First-principles data

1. rhombohedral Sb2Te3 [R-3m], Pb on Sb's site: r2SCAN+rVV10 Bader charge of the Pb atom in charge state -1 0.66 e